Relaxed structures from a DFT study of the gas-phase protolysis Rh(CH3O)2F4 + CH3OH → Rh(CH3O)3F3 + HF

They can include metastable forms and fragments. Learned potentials proposed many of the starting structures.

A free molecule (2 C, 4 F, 6 H, 2 O and 1 Rh atoms, quartet), relaxed in ωB97X-D3(BJ):
15
pbc="F F F"
Rh 0.131 0.536 0.096
C -1.375 -0.394 2.324
H -1.333 -1.38 1.813
H -2.234 0.124 1.845
H -1.469 -0.475 3.415
O -0.227 0.303 1.994
C 1.235 -0.179 -2.427
H 1.372 0.071 -3.487
H 0.713 -1.147 -2.269
H 2.192 -0.293 -1.874
O 0.499 0.807 -1.794
F 1.913 0.014 0.351
F -1.67 0.977 -0.174
F 0.56 2.313 0.415
F -0.308 -1.276 -0.228

A free molecule (2 C, 4 F, 6 H, 2 O and 1 Rh atoms, doublet), relaxed in ωB97X-D3(BJ):
15
pbc="F F F"
Rh 0.511 0.126 0.184
C -1.176 -0.421 2.436
H -1.938 -0.657 1.661
H -1.234 0.687 2.526
H -1.338 -0.947 3.386
O 0.061 -0.729 1.913
C 0.633 0.286 -2.64
H 0.946 0.856 -3.525
H -0.461 0.099 -2.604
H 1.088 -0.726 -2.587
O 0.986 0.968 -1.488
F 2.197 0.517 0.853
F -1.216 -0.283 -0.476
F -0.172 1.746 0.839
F 1.111 -1.523 -0.477

A free molecule (3 C, 3 F, 9 H, 3 O and 1 Rh atoms, quartet), relaxed in ωB97X-D3(BJ):
19
pbc="F F F"
Rh 0.011 -0.136 0.175
C 2.298 -0.997 -1.258
H 2.937 -0.892 -2.147
H 2.847 -0.824 -0.31
H 1.869 -2.014 -1.153
O 1.245 -0.09 -1.316
C 0.178 2.375 1.475
H 1.091 1.964 1.954
H 0.196 3.47 1.39
H -0.659 2.005 2.102
O 0.058 1.798 0.215
C -2.519 -0.892 -0.848
H -2.123 -1.928 -0.817
H -2.89 -0.702 0.179
H -3.295 -0.754 -1.615
O -1.452 -0.032 -1.086
F -0.039 -2.036 0.065
F 1.484 -0.188 1.381
F -1.237 -0.129 1.612

A free molecule (3 C, 3 F, 9 H, 3 O and 1 Rh atoms, doublet), relaxed in ωB97X-D3(BJ):
19
pbc="F F F"
Rh -0.027 -0.092 0.162
C 2.738 -0.541 -0.254
H 3.624 -0.381 -0.883
H 2.857 -0.126 0.769
H 2.505 -1.613 -0.094
O 1.627 0.065 -0.828
C -0.78 2.532 0.912
H -0.039 2.402 1.728
H -0.913 3.584 0.622
H -1.708 2.068 1.302
O -0.344 1.786 -0.176
C -1.872 -1.635 -1.34
H -1.306 -2.506 -0.946
H -2.586 -1.388 -0.526
H -2.363 -1.837 -2.302
O -0.986 -0.576 -1.462
F 0.33 -1.943 0.455
F 0.919 0.393 1.743
F -1.675 -0.192 1.117

The products' complex (3 C, 4 F, 10 H, 3 O and 1 Rh atoms, quartet), relaxed in ωB97X-D3(BJ):
21
pbc="F F F"
Rh -0.128 0.216 0.354
C -1.984 -0.714 -1.651
H -1.555 -1.731 -1.782
H -2.634 -0.743 -0.759
H -2.505 -0.416 -2.572
O -0.903 0.135 -1.436
C -0.352 2.876 1.219
H 0.242 2.557 2.099
H -1.402 2.625 1.468
H -0.215 3.938 0.976
O 0.035 2.095 0.129
F -1.862 0.433 1.088
F 0.68 0.329 2.066
F 0.42 -2.971 -1.409
F -0.283 -1.716 0.552
C 2.522 -0.894 0.084
H 2.407 -0.936 1.181
H 2.218 -1.885 -0.32
H 3.544 -0.662 -0.248
O 1.637 0.032 -0.46
H 0.118 -2.567 -0.58

The reactants' complex (3 C, 4 F, 10 H, 3 O and 1 Rh atoms, quartet), relaxed in ωB97X-D3(BJ):
21
pbc="F F F"
Rh 0.12 0.072 0.369
C 1.387 1.589 2.408
H 1.223 2.277 3.249
H 1.847 0.64 2.747
H 2.065 2.025 1.651
O 0.157 1.28 1.82
C 2.378 0.073 -1.24
H 3.251 0.684 -1.514
H 2.688 -0.847 -0.716
H 1.798 -0.211 -2.131
O 1.586 0.862 -0.368
F 1.195 -1.139 1.337
F -1.568 -0.812 1.264
F -1.149 1.127 -0.568
F -0.056 -1.215 -1.045
C -2.97 -1.058 -1.625
H -1.943 -1.406 -1.904
H -3.749 -1.369 -2.337
H -2.789 0.04 -1.596
O -3.205 -1.504 -0.358
H -2.266 -1.109 0.558

The reactants' complex (3 C, 4 F, 10 H, 3 O and 1 Rh atoms, quartet), relaxed in ωB97X-D3(BJ):
21
pbc="F F F"
Rh -0.045 -0.288 -0.365
C 2.269 -1.083 -1.762
H 2.042 -2.117 -1.434
H 2.852 -0.623 -0.943
H 2.808 -1.066 -2.72
O 1.06 -0.393 -1.897
C -2.594 -1.316 -0.983
H -2.179 -2.32 -0.767
H -3.407 -1.357 -1.722
H -2.93 -0.908 -0.011
O -1.56 -0.514 -1.475
F -1.19 -0.073 1.164
F -0.178 1.785 -0.586
F 1.499 0.052 0.731
F 0.084 -2.136 -0.1
C 0.316 2.036 2.576
H 0.448 2.568 3.529
H -0.502 1.272 2.583
H 1.162 1.355 2.306
O 0.099 2.875 1.527
H -0.057 2.253 0.347
